Calculated properties

r2SCAN run on B-tantalum pentoxide (No. 15) finished: theoretical E_g = 3.6 eV [experiment: Ta2O5 (phase not stated): band gap 4.0 eV (n-type)]
LDA run on InGa2Al4PAs6 (Cm) (remark: doubtful: it includes the strain energy of another functional's geometry) finished: heat of formation = -0.4 eV atom⁻¹
revPBE+D3(BJ) run on sodium lanthanum oxide (NaLaO2) (No. 166), Hg dopant on a Na site, 1 out of 7 (remark: doubtful: the moment doesn't fit the electron count, so bands are partly filled on this k-mesh) finished: total spin magnetic moment of the cell = 0.896 μB, maximum atom-resolved spin moment = 0.311 μB
vdW-DF-cx run on ordered W0.25Mo0.75Te2 (No. 187), neutral vacant Te site (site 1 of 4), pure-element reservoirs, 36-atom supercell (remark: doubtful: it includes the strain energy of another functional's geometry) finished: E_form = 2.8 eV
GLLB-SC run on wurtzite magnesium telluride, (11-20) slab, film thickness 4.6 Å finished: theoretical E_g = 5.8 eV [experiment: bulk MgTe (β, wurtzite, P63mc): band gap 3.49 eV (direct)]
PBE+D3(BJ) run on antimony selenide (Sb2Se3) (No. 62), 2D form, 1-layer finished: cleaving energy = 0.5 J/m²
PBEsol run on ordered Ga0.4Al0.6As0.6Sb0.4 (No. 160) finished: lowest zone-centre optic mode frequency (negative when imaginary) = 36.96 cm-1
PBEsol run on Fe3Co (No. 51), (100) slab, film thickness 7.9 Å finished: average nearest-neighbor distance ⟨d_NN⟩ = 2.392 Å, slab thickness between the outermost nuclei = 5.950 Å, smallest interatomic separation = 2.345 Å
optB88-vdW run on bismuth selenide (Bi2Se3), 2D form finished: electron affinity (EA) = 5.2 eV
PBE run on CaMgNi4 (F-43m), neutral Ni-on-Mg antisite, 24-atom cell finished: D(E) averaged from about 0.4 eV below to about 0.4 eV above E_F = 1.094 states/eV per atom
PBE+D3(BJ) run on 1T-PtSe2 (P-3m1) finished: D(E) averaged from about 0.2 eV below to about 0.2 eV above E_F = 0.233 states/eV per atom
LDA run on ordered ZnS0.6Se0.4 (No. 160), Ga dopant on a Zn site (site 4 of 5), dopant: Ga, 6.67% (remark: doubtful: the moment doesn't fit the electron count, so bands are partly filled on this k-mesh) finished: total spin magnetic moment of the cell = 0.875 μB, maximum atom-resolved spin moment = 0.245 μB
PBEsol run on CdHgSe2 (P3m1), (11-20) surface, 6.5 Å film finished: surface energy γ = 0.3 J/m²
PET-OMat-S (machine-learned potential) run on MgCd2S2Se (No. 8), neutral vacant Se site, 24-atom supercell, -2.4% in-plane biaxial strain, (11-20)-oriented in the ordered crystal's frame, pure-element reservoirs finished: E_form = 2.2 eV
PBEsol run on Ga6Se3Te2S, neutral Te on the Se site (site 1 of 2) in a sheet, 36-site supercell finished: vertical distance between the top and bottom atoms = 5.151 Å, average outward relaxation of the first-neighbor shell around the defect = 0.054 Å, largest displacement of a host atom = 0.070 Å
PBE run on TaS2, neutral S vacancy in a sheet, under +4% of biaxial strain in its plane, 36-atom cell finished: E_vac − E_F = 5.7 eV